Computed values

SrCaNb2O6 (Pmn21) by r2SCAN meta-GGA -> shear modulus 79 GPa, Young's modulus 207 GPa
Os₂Ta₄C (Fd3̄m) by r2SCAN meta-GGA -> density 17.42 g/cm³, energy above competing phases 56 meV/atom, cohesive energy 8.42 eV/atom, states at Fermi level 0.75 per eV per atom
PdPtTeSe (P42212) by HSE06 hybrid DFT -> energy of formation -0.44 eV/atom
InTaO4 (I41md), temperature: 300 by r2SCAN meta-GGA -> lattice thermal conductivity along c at 300 K by the Boltzmann equation in r2SCAN 11.35 W/(m K)
Ca₂AsS (R3̄m) by r2SCAN meta-GGA -> plasma frequency along a 3.90 eV, plasma frequency along b 3.90 eV, plasma frequency along c 0.22 eV
NaAlO2 (P63/mmc) by r2SCAN meta-GGA -> energy of formation -2.77 eV/atom; vs observed: NaAlO2 (Pna21): formation enthalpy = -1133 kJ/mol (298 K)
CaMgTe2 (R-3m), (10-17) surface by r²SCAN+rVV10 -> surface energy 0.53 J/m2
BaSO3 (R3m) by r2SCAN meta-GGA -> calculated least direct gap 4.26 eV
cubic Li3Bi (Fm-3m) by HSE06 hybrid DFT -> calculated least direct gap 1.63 eV
Al₃Re₂Si (P4mm) by r2SCAN meta-GGA -> largest atomic moment 0.31 μB, magnetisation 0.09 T, size of the spin polarisation at Fermi level 62 %, lead of parallel spins over the best other order 8 meV per magnetic atom
Y2Au6Cd (Fmmm) by r2SCAN meta-GGA -> density 13.47 g/cm³, energy above competing phases 31 meV/atom, cohesive energy 3.96 eV/atom, states at Fermi level 0.37 per eV per atom
Ni₄YP₂ (P4₂/mnm) by r2SCAN meta-GGA -> phonon-limited resistivity at 300 K along the best direction in r2SCAN 38.74 μΩ cm, ratio of the highest to the lowest resistivity by direction in r2SCAN 1.59, phonon-limited resistivity at 77 K by Ziman's formula 6.04 μΩ cm, rise of the phonon-limited resistivity with temperature at 300 K in r2SCAN 0.385 % per K, Drude lifetime of the electrons at 300 K in r2SCAN 13.7 fs, plasma energy in r2SCAN 2.64 eV
CdMgBaSb₂ (Pnma), temperature: 600, bands: hse06, carriers: electrons, doping: 19 by r²SCAN's bands fitted to HSE06's (with spin-orbit coupling) -> band gap of the bands used, in HSE06 with spin-orbit coupling 0.74 eV
Y₃N₂F₂ (Cmcm) by r²SCAN+D4 -> ratio of the second-greatest to the greatest of the three principal plasma energies 0.50, share of sunlight that a flat surface absorbs 76 %
CsIn3S5 (P21/c) by r²SCAN+rVV10 -> net moment 0.00 μB/atom
Ni₃MnTi₂Sb₃ (Imm2) by phonons alone in PBEsol, with the spins held in order, at 300 K -> phonon-limited resistivity at 300 K 56.35 μΩ cm, phonon-limited mean free path of electrons at 300 K 4.8 nm